Calculated properties

an isolated pair of neutral Ne and Kr atoms, lowest electronic state found, relative to the separate atoms; scalar-relativistic MP2 (remark: the same calculation in r2SCAN missed its lab check on noble gases' repulsion below 80 eV); interaction energy ΔE_int at 2.8 Å: 0.082 eV; interaction energy ΔE_int at 3 Å: 0.029 eV
an isolated pair of neutral C and Te atoms, lowest electronic state found, relative to the separate atoms; scalar-relativistic r²SCAN (remark: not checked against measurements); interaction energy ΔE_int at 0.15 Å: 10229.8 eV; interaction energy ΔE_int at 0.2 Å: 5964.3 eV; interaction energy ΔE_int at 0.25 Å: 3711.5 eV; interaction energy ΔE_int at 0.3 Å: 2440.2 eV; interaction energy ΔE_int at 0.35 Å: 1692.3 eV; interaction energy ΔE_int at 0.4 Å: 1225.5 eV
isolated Sc⁰–In⁰ atom pair, zero of energy at infinitely separated atoms, lowest electronic state obtained; scalar-relativistic PBE0 (remark: not checked against measurements); interaction energy ΔE_int at 0.3 Å: 6926.8 eV; interaction energy ΔE_int at 0.35 Å: 4665.4 eV; interaction energy ΔE_int at 0.4 Å: 3271.4 eV; interaction energy ΔE_int at 0.45 Å: 2367.9 eV; interaction energy ΔE_int at 0.5 Å: 1763.6 eV; interaction energy ΔE_int at 0.6 Å: 1013.6 eV
an isolated pair of neutral K and Hf atoms, lowest electronic state found, relative to the separate atoms; scalar-relativistic PBE0 (remark: not checked against measurements; lacks spin-orbit coupling, which matters here); interaction energy ΔE_int at 2.8 Å: 0.086 eV; interaction energy ΔE_int at 3 Å: -0.066 eV
an isolated pair of neutral Rb and Re atoms, lowest electronic state found, relative to the separate atoms; scalar-relativistic r²SCAN (remark: not checked against measurements); interaction energy ΔE_int at 0.35 Å: 9419.4 eV; interaction energy ΔE_int at 0.4 Å: 6466.8 eV; interaction energy ΔE_int at 0.45 Å: 4561.0 eV; interaction energy ΔE_int at 0.5 Å: 3247.0 eV; interaction energy ΔE_int at 0.6 Å: 1703.7 eV; interaction energy ΔE_int at 0.7 Å: 968.4 eV
an isolated pair of neutral Ar and Cr atoms, lowest electronic state found, relative to the separate atoms; scalar-relativistic LDA (remark: not checked against measurements); interaction energy ΔE_int at 1.1 Å: 48.61 eV; interaction energy ΔE_int at 1.2 Å: 32.47 eV; interaction energy ΔE_int at 1.3 Å: 21.74 eV; interaction energy ΔE_int at 1.4 Å: 14.48 eV; interaction energy ΔE_int at 1.5 Å: 9.574 eV; interaction energy ΔE_int at 1.6 Å: 6.315 eV
isolated Sn⁰–Cs⁰ atom pair, zero of energy at infinitely separated atoms, lowest electronic state obtained; scalar-relativistic Hartree-Fock (remark: not checked against measurements); interaction energy ΔE_int at 2.4 Å: 3.304 eV; interaction energy ΔE_int at 2.6 Å: 1.556 eV; interaction energy ΔE_int at 2.8 Å: 0.298 eV; interaction energy ΔE_int at 3 Å: -0.455 eV
isolated Al⁰–Au⁰ atom pair, zero of energy at infinitely separated atoms, lowest electronic state obtained; scalar-relativistic ωB97M-V (remark: not checked against measurements); interaction energy ΔE_int at 0.25 Å: 9633.5 eV; interaction energy ΔE_int at 0.3 Å: 6172.3 eV; interaction energy ΔE_int at 0.35 Å: 4157.0 eV; interaction energy ΔE_int at 0.4 Å: 2902.0 eV; interaction energy ΔE_int at 0.45 Å: 2070.2 eV; interaction energy ΔE_int at 0.5 Å: 1501.7 eV
isolated B⁰–Lu⁰ atom pair, zero of energy at infinitely separated atoms, lowest electronic state obtained; scalar-relativistic MP2 (remark: not checked against measurements; less sure, as one determinant describes the pair poorly); interaction energy ΔE_int at 2 Å: -1.740 eV
an isolated pair of neutral He and Au atoms, lowest electronic state found, relative to the separate atoms; scalar-relativistic Hartree-Fock (remark: not checked against measurements); interaction energy ΔE_int at 1.4 Å: 3.846 eV; interaction energy ΔE_int at 1.5 Å: 2.730 eV; interaction energy ΔE_int at 1.6 Å: 2.003 eV; interaction energy ΔE_int at 1.8 Å: 1.156 eV; interaction energy ΔE_int at 2 Å: 0.698 eV; interaction energy ΔE_int at 2.2 Å: 0.426 eV
isolated Rb⁰–Xe⁰ atom pair, zero of energy at infinitely separated atoms, lowest electronic state obtained; scalar-relativistic LDA (remark: not checked against measurements); interaction energy ΔE_int at 2.2 Å: 5.844 eV; interaction energy ΔE_int at 2.4 Å: 3.055 eV; interaction energy ΔE_int at 2.6 Å: 1.548 eV; interaction energy ΔE_int at 2.8 Å: 0.751 eV; interaction energy ΔE_int at 3 Å: 0.340 eV; interaction energy ΔE_int at 3.25 Å: 0.102 eV
isolated Ag⁰–Te⁰ atom pair, zero of energy at infinitely separated atoms, lowest electronic state obtained; scalar-relativistic ωB97M-V (remark: not checked against measurements); interaction energy ΔE_int at 2.4 Å: -1.942 eV
isolated Ne⁰–K⁰ atom pair, zero of energy at infinitely separated atoms, lowest electronic state obtained; scalar-relativistic CCSD(T) (remark: not checked against measurements); interaction energy ΔE_int at 0.4 Å: 913.4 eV; interaction energy ΔE_int at 0.45 Å: 691.5 eV; interaction energy ΔE_int at 0.5 Å: 516.8 eV; interaction energy ΔE_int at 0.6 Å: 288.4 eV; interaction energy ΔE_int at 0.7 Å: 169.2 eV; interaction energy ΔE_int at 0.8 Å: 105.8 eV
isolated Mn⁰–Re⁰ atom pair, zero of energy at infinitely separated atoms, lowest electronic state obtained; scalar-relativistic LDA (remark: not checked against measurements); interaction energy ΔE_int at 0.3 Å: 10288.5 eV; interaction energy ΔE_int at 0.35 Å: 6828.7 eV; interaction energy ΔE_int at 0.4 Å: 4624.0 eV; interaction energy ΔE_int at 0.45 Å: 3218.4 eV; interaction energy ΔE_int at 0.5 Å: 2302.9 eV; interaction energy ΔE_int at 0.6 Å: 1242.8 eV
an isolated pair of neutral Mg and Ar atoms, lowest electronic state found, relative to the separate atoms; scalar-relativistic Hartree-Fock (remark: not checked against measurements); interaction energy ΔE_int at 2.6 Å: 0.747 eV; interaction energy ΔE_int at 2.8 Å: 0.519 eV; interaction energy ΔE_int at 3 Å: 0.357 eV; interaction energy ΔE_int at 3.25 Å: 0.220 eV; interaction energy ΔE_int at 3.5 Å: 0.132 eV; interaction energy ΔE_int at 3.75 Å: 0.078 eV
isolated Zr⁰–Sb⁰ atom pair, zero of energy at infinitely separated atoms, lowest electronic state obtained; scalar-relativistic ωB97M-V (remark: not checked against measurements); interaction energy ΔE_int at 2.4 Å: -1.960 eV
isolated Li⁰–Co⁰ atom pair, zero of energy at infinitely separated atoms, lowest electronic state obtained; scalar-relativistic r²SCAN (remark: not checked against measurements; r2SCAN's free Co atom has a configuration that isn't the lowest in CCSD(T)); interaction energy ΔE_int at 0.5 Å: 178.9 eV; interaction energy ΔE_int at 0.6 Å: 102.6 eV; interaction energy ΔE_int at 0.7 Å: 59.52 eV; interaction energy ΔE_int at 0.8 Å: 34.58 eV; interaction energy ΔE_int at 0.9 Å: 20.46 eV; interaction energy ΔE_int at 1 Å: 12.29 eV
an isolated pair of neutral Ne and Cs atoms, lowest electronic state found, relative to the separate atoms; scalar-relativistic Hartree-Fock (remark: not checked against measurements); interaction energy ΔE_int at 3.25 Å: 0.099 eV
isolated Ru⁰–Cs⁰ atom pair, zero of energy at infinitely separated atoms, lowest electronic state obtained; scalar-relativistic Hartree-Fock (remark: not checked against measurements); interaction energy ΔE_int at 2.4 Å: 1.995 eV
isolated As⁰–Bi⁰ atom pair, zero of energy at infinitely separated atoms, lowest electronic state obtained; scalar-relativistic Hartree-Fock (remark: not checked against measurements; lacks spin-orbit coupling, which matters here); interaction energy ΔE_int at 1.8 Å: 7.540 eV; interaction energy ΔE_int at 2 Å: 2.474 eV; interaction energy ΔE_int at 2.2 Å: 0.427 eV
isolated Be⁰–Mo⁰ atom pair, zero of energy at infinitely separated atoms, lowest electronic state obtained; scalar-relativistic MP2 (remark: not checked against measurements); interaction energy ΔE_int at 0.35 Å: 1020.3 eV; interaction energy ΔE_int at 0.4 Å: 720.4 eV; interaction energy ΔE_int at 0.45 Å: 520.0 eV; interaction energy ΔE_int at 0.5 Å: 384.2 eV; interaction energy ΔE_int at 0.6 Å: 222.7 eV; interaction energy ΔE_int at 0.7 Å: 135.7 eV
isolated Ga⁰–Rh⁰ atom pair, zero of energy at infinitely separated atoms, lowest electronic state obtained; scalar-relativistic Hartree-Fock (remark: not checked against measurements); interaction energy ΔE_int at 1.3 Å: 39.82 eV; interaction energy ΔE_int at 1.4 Å: 24.94 eV; interaction energy ΔE_int at 1.5 Å: 15.59 eV; interaction energy ΔE_int at 1.6 Å: 9.749 eV; interaction energy ΔE_int at 1.8 Å: 3.471 eV; interaction energy ΔE_int at 2 Å: 1.004 eV
isolated He⁰–Sr⁰ atom pair, zero of energy at infinitely separated atoms, lowest electronic state obtained; scalar-relativistic Hartree-Fock (remark: not checked against measurements); interaction energy ΔE_int at 0.07 Å: 9117.5 eV; interaction energy ΔE_int at 0.1 Å: 5344.0 eV; interaction energy ΔE_int at 0.125 Å: 3715.9 eV; interaction energy ΔE_int at 0.15 Å: 2697.3 eV; interaction energy ΔE_int at 0.2 Å: 1557.8 eV; interaction energy ΔE_int at 0.25 Å: 994.3 eV
isolated B⁰–Re⁰ atom pair, zero of energy at infinitely separated atoms, lowest electronic state obtained; scalar-relativistic CCSD(T) (remark: not checked against measurements); interaction energy ΔE_int at 0.2 Å: 5995.7 eV; interaction energy ΔE_int at 0.25 Å: 3651.1 eV; interaction energy ΔE_int at 0.3 Å: 2385.3 eV; interaction energy ΔE_int at 0.35 Å: 1618.6 eV; interaction energy ΔE_int at 0.4 Å: 1125.0 eV; interaction energy ΔE_int at 0.45 Å: 800.6 eV
isolated Ti⁰–Zn⁰ atom pair, zero of energy at infinitely separated atoms, lowest electronic state obtained; scalar-relativistic CCSD(T) (remark: not checked against measurements); interaction energy ΔE_int at 0.5 Å: 1151.4 eV; interaction energy ΔE_int at 0.6 Å: 605.4 eV; interaction energy ΔE_int at 0.7 Å: 346.3 eV; interaction energy ΔE_int at 0.8 Å: 212.1 eV; interaction energy ΔE_int at 0.9 Å: 135.0 eV; interaction energy ΔE_int at 1 Å: 87.14 eV
isolated Zn⁰–Nb⁰ atom pair, zero of energy at infinitely separated atoms, lowest electronic state obtained; scalar-relativistic CCSD(T) (remark: not checked against measurements; less sure, as one determinant describes the pair poorly); interaction energy ΔE_int at 1.5 Å: 16.54 eV; interaction energy ΔE_int at 1.6 Å: 11.09 eV
isolated B⁰–F⁰ atom pair, zero of energy at infinitely separated atoms, lowest electronic state obtained; scalar-relativistic MP2 (remark: not checked against measurements); interaction energy ΔE_int at 0.6 Å: 69.21 eV; interaction energy ΔE_int at 0.7 Å: 31.14 eV; interaction energy ΔE_int at 0.8 Å: 10.95 eV; interaction energy ΔE_int at 0.9 Å: 0.473 eV; interaction energy ΔE_int at 1 Å: -4.757 eV; interaction energy ΔE_int at 1.1 Å: -7.151 eV
neutral Ag atom interacting with a second neutral Ag atom in vacuum, zero of energy at infinitely separated atoms, lowest electronic state obtained; scalar-relativistic CCSD(T) (remark: not checked against measurements); interaction energy ΔE_int at 1.8 Å: 5.776 eV; interaction energy ΔE_int at 2 Å: 0.909 eV; interaction energy ΔE_int at 2.2 Å: -1.006 eV; interaction energy ΔE_int at 2.4 Å: -1.625 eV
an isolated pair of neutral Sc and Cr atoms, lowest electronic state found, relative to the separate atoms; scalar-relativistic ωB97M-V (remark: not checked against measurements); interaction energy ΔE_int at 1.8 Å: 0.878 eV; interaction energy ΔE_int at 2 Å: 0.431 eV
isolated Ca⁰–Hg⁰ atom pair, zero of energy at infinitely separated atoms, lowest electronic state obtained; scalar-relativistic Hartree-Fock (remark: not checked against measurements); interaction energy ΔE_int at 0.7 Å: 723.5 eV; interaction energy ΔE_int at 0.8 Å: 433.3 eV; interaction energy ΔE_int at 0.9 Å: 270.1 eV; interaction energy ΔE_int at 1 Å: 174.8 eV; interaction energy ΔE_int at 1.1 Å: 116.3 eV; interaction energy ΔE_int at 1.2 Å: 79.12 eV
isolated Be⁰–Sr⁰ atom pair, zero of energy at infinitely separated atoms, lowest electronic state obtained; scalar-relativistic r²SCAN (remark: not checked against measurements); interaction energy ΔE_int at 1.4 Å: 9.844 eV; interaction energy ΔE_int at 1.5 Å: 7.294 eV; interaction energy ΔE_int at 1.6 Å: 5.532 eV; interaction energy ΔE_int at 1.8 Å: 3.293 eV; interaction energy ΔE_int at 2 Å: 1.978 eV; interaction energy ΔE_int at 2.2 Å: 1.238 eV
isolated He⁰–Ge⁰ atom pair, zero of energy at infinitely separated atoms, lowest electronic state obtained; scalar-relativistic MP2 (remark: not checked against measurements); interaction energy ΔE_int at 1.3 Å: 3.505 eV; interaction energy ΔE_int at 1.4 Å: 2.390 eV; interaction energy ΔE_int at 1.5 Å: 1.658 eV; interaction energy ΔE_int at 1.6 Å: 1.163 eV; interaction energy ΔE_int at 1.8 Å: 0.575 eV; interaction energy ΔE_int at 2 Å: 0.275 eV